Q: What does DFT-HSE06 give for NaCuCdI4 (space group I-4)?
A: The calculated minimum direct band gap is 2.94 eV.

Task: estimate the r2SCAN+rVV10 result for KAuI4 (space group I4/mcm).
Answer: mass per unit volume 5.13 g/cm^3, energy above the lowest-energy combination of other phases 56 meV per atom and cohesive energy of the solid 2.32 eV/atom

In the lab, FeF2 (P42/mnm) shows a density of 4.28 g/cm³ (rutile) and a cohesive energy of 4.29 eV per atom (heats of formation).
Task: estimate the DFT-r2SCAN result for rutile FeF₂ (space group P4₂/mnm, tetragonal).
Answer: mass per unit volume 4.33 g/cm^3, energy above the lowest-energy combination of other phases -39 meV per atom and cohesive energy of the solid 4.51 eV/atom

Task: estimate the DFT-r2SCAN result for orthorhombic NiCoW₂Si₂ (space group Cmcm, orthorhombic).
Answer: bulk modulus B0 297 GPa

Q: What does DFT-HSE06 give for tetragonal Rh₂CuO₄?
A: The calculated minimum direct band gap is 1.57 eV and the mass per unit volume is 7.36 g/cm^3.

Task: estimate the r2SCAN+rVV10 result for GdSiI (space group P-3m1).
Answer: mass per unit volume 6.22 g/cm^3, energy above the lowest-energy combination of other phases -35 meV per atom, cohesive energy of the solid 4.68 eV/atom and N(EF) 0.26 per eV per atom

Task: estimate the DFT-r2SCAN result for RbNiSnO4 (space group C2/m).
Answer: maximum atomic magnetic moment μ_max 1.61 Bohr magnetons, saturation magnetization 0.00 T and energy change from FM to the most stable non-FM ordering -6 meV per magnetic atom

Task: estimate the DFT-r2SCAN result for 2H-AlAuO₂ (space group P6₃/mmc, hexagonal).
Answer: mass per unit volume 9.56 g/cm^3, energy above the lowest-energy combination of other phases 12 meV per atom and cohesive energy of the solid 5.24 eV/atom

In the lab, MoCdTeO6 (P-421m) shows a density of 5.682 g/cm³ (tetragonal, calculated from X-ray cell).
Task: estimate the DFT-PBE result for tetragonal MoCdTeO₆ (space group P4̄2₁m, tetragonal).
Answer: mass per unit volume 5.30 g/cm^3, energy above the lowest-energy combination of other phases -19 meV per atom and cohesive energy of the solid 4.64 eV/atom

Q: What does DFT-r2SCAN give for Ag4NiFe3O8 (space group C2/m)?
A: The ΔHf is -1.03 eV/atom.

Task: estimate the r2SCAN+rVV10 result for rhombohedral TaSn₂CrO₆ (space group R3, rhombohedral).
Answer: bulk modulus B0 40 GPa

Task: estimate the DFT-r2SCAN result for orthorhombic Pd₂GdS (space group Cmcm, orthorhombic).
Answer: mass per unit volume 8.83 g/cm^3, energy above the lowest-energy combination of other phases 119 meV per atom, cohesive energy of the solid 4.94 eV/atom and N(EF) 0.26 per eV per atom

Q: What does DFT-r2SCAN give for trigonal PaCsF₆ (space group P3̄1c, trigonal)?
A: The magnetic moment is 0.00 μB/atom.

Task: estimate the PBEsol+DMFT at 600 K with a fixed double counting result for tetragonal Co₁₀Mn₄TaGe₅ (space group I4/m, tetragonal) (double counting: fixed, kelvin: 600).
Answer: percentage of magnetic-ion-derived states at the poorer edge of the DMFT gap Eg, reported as 0 if Eg is zero or set by a wide band 0.0 %

Q: What does r2SCAN+rVV10 give for tetragonal MnNiN (space group P4/mmm, tetragonal)?
A: The magnetic moment is 0.00 μB/atom.

Task: estimate the DFT-r2SCAN result for triclinic FeAg₂TeO₆ (space group P1, triclinic).
Answer: magnetic moment 0.00 μB/atom

Q: What does r2SCAN+rVV10 give for monoclinic CdBi₂Se₄ (space group C2/m, monoclinic) (remark: the crystal is unstable)?
A: The energy release (−ΔE) on reactive uptake of O₂ is 3.42 eV per molecule.

Task: estimate the DFT-PBEsol result for CsGaH4 (space group Pnma).
Answer: mass per unit volume 3.12 g/cm^3

Experimentally, CaTe (Fm-3m) has a formation enthalpy of -1.37 eV/atom.
Task: estimate the DFT-PBE result for CaTe (space group Cmcm).
Answer: ΔHf -1.50 eV/atom

Task: estimate the r2SCAN+rVV10 result for I-Cu2WS4 (space group I-42m).
Answer: mass per unit volume 4.96 g/cm^3 and cohesive energy of the solid 4.66 eV/atom

Q: What does DFT-r2SCAN give for AuVS2 (space group P63/mmc)?
A: The mass per unit volume is 7.55 g/cm^3, the energy above the lowest-energy combination of other phases is -21 meV per atom and the cohesive energy of the solid is 4.34 eV/atom.

Q: What does DFT-HSE06 give for orthorhombic Mo₃Se₂S₄ (space group Cmcm, orthorhombic)?
A: The calculated band-gap energy is 1.60 eV.

Task: estimate the r2SCAN+rVV10 result for CrVS3 (space group R-3).
Answer: mass per unit volume 3.93 g/cm^3, energy above the lowest-energy combination of other phases 22 meV per atom and cohesive energy of the solid 4.71 eV/atom

Q: What does DFT-r2SCAN give for cubic PtLi₂Si (space group F4̄3m, cubic)?
A: The mass per unit volume is 7.78 g/cm^3, the cohesive energy of the solid is 4.08 eV/atom and the N(EF) is 0.32 per eV per atom.